LAK on r²SCAN geometries gives an O atom (bonded to 2 In and 2 Zn at 1.93 to 2.18 Å) in amorphous InGaZnO4 of low density (5.24 g/cm³) (defect-free, quenched sample 8) (remark: such values missed their lab check; a learned potential made the glass; the sign means little, as η is near 1) a ¹⁷O quadrupolar coupling constant C_Q of -1.02 MHz.